compound & symmetry & case & functional & remark & result \\
\hline
Li8VO6 & R-3 & -2% biaxial strain in the (0001) plane & DFT (PBE) & doubtful & average DOS within approximately ±0.4 eV of the Fermi level 0.234 states/eV per atom; spin polarisation near the Fermi level 99.25 % \\
B2 PdIn & - & - & DFT (PBEsol) & - & cell volume per atom 17.1 Å³/atom \\
HgZn3Te4 & Amm2 & -3% uniaxial strain along [010] & HSE06@PBE & - & calculated bandgap energy 1.43 eV \\
HfSnSi2O8 & Pmmm, orthorhombic & - & MACE-MPA-0 (machine-learned potential) & - & lowest ω_opt(Γ) (< 0 if imaginary) -247.9 cm-1 \\